First-principles data

When In3GaAs3Sb (No. 38) is calculated with HSE06, the polycrystalline longitudinal elastic wave velocity vl is 4.208 km s⁻¹, the polycrystalline shear wave velocity is 2.368 km s⁻¹ and the ΘD (elastic) is 256.5 K. We ran r²SCAN on alpha-silver antimony sulfide (No. 15) ((100) biaxial strain, ε = -2.4%) and found that its computed bandgap energy is 1.56 eV. Experiment gives unstrained AgSbS2 (miargyrite, C2/c) a band gap of 1.7 eV. When Fe2Mn (No. 164) is calculated with MACE-MPA-0 (machine-learned potential), the bulk modulus K is 114 GPa. We ran PET-OMAD-S (machine-learned potential) on Ti3NbC2N2 (R-3m) and found that its minimum optical phonon frequency ω_min at the Γ point (imaginary modes negative) is 147.6 1/cm. When Pt5NiAg4 (No. 123) (lattice fixed to that of Pt5NiZn4) is calculated with GGA-PBEsol, the net magnetic moment μ is 0.14 Bohr magnetons per atom. When Sn3P4 (No. 215) is calculated with r²SCAN, the mh* (harmonic average over directions) is 0.408 mₑ and the median of the optical transition energies is 3.832 eV. When NaLuTe2 (No. 156) (ordered P3m1 structure with 25% unlike-atom pairs) is calculated with PET-OMAD-S (machine-learned potential), the relative energy vs. P63/mmc ordering is 173.3 meV atom⁻¹. We ran GGA-PBEsol on monoclinic Ba2BiTaO6 and found that its atomic volume is 15.5 Å^3/atom. When Au2AlFeO4 (No. 166) is calculated with PET-OMat-S (machine-learned potential) (remark: without LO-TO splitting), the top zone-centre optical mode is 696 1/cm. We ran GAM on HfTiMoPd (No. 99) ((001) biaxial strain, ε = +1.2%) and found that its atomic volume is 17.5 Å^3/atom. When CdPd5AlGa (No. 107) is calculated with MS0, the atomic volume is 14.8 Å^3/atom. We ran r²SCAN on Ti2Fe2Ir2SnAl (No. 115) (uniaxial strain ε = -2% along [110]) and found that its mean transverse strain ε_trans is 0.675 %.